HfZr₅N₃ (No. 65), neutral vacant Hf site (VHf), 36-atom supercell, elemental reference states
functional: vdW-DF2
remark: doubtful: it includes the strain energy of another functional's geometry
formation energy: 2.85 eV